Relaxed structures from a DFT study of the gas-phase ligand exchange Co(tmeda)Cl2 + Zn(C2H5)2 → Co(tmeda)(C2H5)Cl + Zn(C2H5)Cl; tmeda: tetramethylethylenediamine

They can include metastable forms and fragments. Learned potentials proposed many of the starting structures.

The products' complex (10 C, 2 Cl, 1 Co, 26 H, 2 N and 1 Zn atoms, quartet), relaxed in ωB97X-D3(BJ):
42
pbc="F F F"
Co -0.3 0.126 -0.067
C 1.227 1.521 2.09
H 1.536 1.662 3.143
H 2.114 1.57 1.446
H 0.562 2.344 1.799
N 0.567 0.221 1.902
C 1.525 -0.863 2.164
H 1.913 -0.81 3.198
H 2.364 -0.782 1.459
H 1.038 -1.832 1.999
C -0.622 0.084 2.764
H -0.372 0.304 3.82
H -0.944 -0.966 2.712
C -1.747 0.996 2.293
H -2.622 0.889 2.96
H -1.429 2.045 2.355
N -2.121 0.707 0.893
C -2.7 1.901 0.252
H -2.965 1.655 -0.783
H -3.597 2.246 0.797
H -1.953 2.708 0.237
C -3.087 -0.409 0.837
H -2.663 -1.297 1.322
H -4.029 -0.126 1.343
H -3.282 -0.659 -0.213
Cl -2.276 -0.154 -2.58
Cl -0.334 -2.174 -0.388
Zn -0.325 -1.206 -2.627
C 0.786 1.225 -1.349
H 0.707 2.255 -0.941
H 0.361 1.306 -2.365
C 2.263 0.814 -1.43
H 2.868 1.495 -2.056
H 2.747 0.789 -0.437
H 2.378 -0.196 -1.854
C 1.123 -1.837 -3.801
H 0.671 -2.258 -4.717
H 1.708 -0.962 -4.138
C 2.045 -2.874 -3.147
H 2.524 -2.478 -2.235
H 1.488 -3.773 -2.836
H 2.855 -3.207 -3.822

The reactants' complex (10 C, 2 Cl, 1 Co, 26 H, 2 N and 1 Zn atoms, quartet), relaxed in ωB97X-D3(BJ):
42
pbc="F F F"
Co 0.123 -0.053 0.169
C 2.119 0.162 2.388
H 1.284 0.134 3.101
H 2.36 -0.871 2.109
H 2.993 0.641 2.867
N 1.702 0.914 1.191
C 1.319 2.283 1.577
H 2.178 2.812 2.03
H 0.493 2.233 2.298
H 0.956 2.845 0.709
C 2.766 0.911 0.165
H 3.579 1.607 0.44
H 3.195 -0.101 0.139
C 2.211 1.276 -1.209
H 3.028 1.301 -1.952
H 1.77 2.282 -1.178
N 1.15 0.335 -1.633
C 1.725 -0.913 -2.169
H 2.311 -0.707 -3.083
H 0.912 -1.613 -2.401
H 2.365 -1.393 -1.419
C 0.274 0.957 -2.644
H -0.513 0.246 -2.925
H 0.852 1.24 -3.542
H -0.21 1.844 -2.213
Cl 0.303 -2.206 0.702
Cl -1.645 1.29 0.296
Zn -2.524 -1.465 0.413
C -2.357 -1.652 -1.551
H -1.294 -1.508 -1.823
H -2.561 -2.707 -1.814
C -3.241 -0.718 -2.388
H -4.313 -0.893 -2.194
H -3.048 0.341 -2.148
H -3.093 -0.843 -3.479
C -3.01 -1.482 2.319
H -3.234 -2.521 2.622
H -3.961 -0.928 2.437
C -1.954 -0.889 3.263
H -2.276 -0.895 4.321
H -1.007 -1.453 3.208
H -1.726 0.159 3.001
